## tetragonal Cs2MgSnTe4 in I-42m, Ba at the Cs position, sublattice concentration 1/8
SevenNet-0 (machine-learned potential) results
substitution energy: -1.29 eV

## rhombohedral Ba3SrPt3 in R-3, (0001)-oriented surface, d_slab = 12.0 Å
DFT-PBEsol results
surface energy: 0.40 J/m²

## hexagonal ScIr6Si4 in P-6m2, As at the Si position (6-fold site), sublattice concentration 1/12
DFT-r2SCAN results
density of states within about 0.4 eV of the Fermi level: 0.323 states/eV per atom

## monoclinic Sn5Ge4Si3 in Cm, neutral Si vacancy (next to 3 Ge and 1 Si), 36-atom supercell
optB88-vdW results
density of states within about 0.4 eV of the Fermi level: 0.181 states/eV per atom

## Cr4AlB6 MAB phase, Ge at the Al position, sublattice concentration 1/4
PET-MAD-S 1.6 (machine-learned potential) results
substitution energy: 1.73 eV

## tetragonal K4InBr5 in I4/m, (001)-oriented surface, d_slab = 6.5 Å
DFT-PBEsol results
surface energy: 0.11 J/m²

## rhombohedral LaH2I in R-3m, two-dimensional structure, number of layers: 2
HSEsol results
ionization potential: 6.45 eV

## beta-NaFeO2-type zinc germanium nitride, W at the Ge position, sublattice concentration 1/8
DFT-r2SCAN results
lattice constant a: 5.503 Å
lattice constant b: 6.446 Å
lattice constant c: 5.215 Å
mean distance from the doped site to its 4 nearest neighbours: 1.975 Å
change in volume per atom: 1.908 %

## Sc2Au2Zn3, slab cut parallel to the (100) plane, ~9 Å thick, indexed on the ordered crystal's axes, outermost Au replaced by Ag
DFT-HSE06 results
density of states within about 0.2 eV of the Fermi level: 0.498 states/eV per atom

## Co3NiB4 in Pm
DFT-PBEsol results
density of states within about 0.4 eV of the Fermi level: 0.400 states/eV per atom
shear modulus (Hill average): 143.8 GPa
Young's modulus (Hill average): 374.8 GPa
highest zone-centre vibration of the computed cell: 764.4 cm⁻¹
energy of mixing from CoB and NiB in the Pnma structure: -1.725 meV/atom
Poisson's ratio (Hill average): 0.303

## Cu4Al in C2/m
DFT (LDA) results
calculated band gap: 0.00 eV

## Cs2SrMgBi2 in P-4m2, neutral Cu interstitial, 24-atom cell, from the pure elements
DFT-r2SCAN results
formation energy: 1.73 eV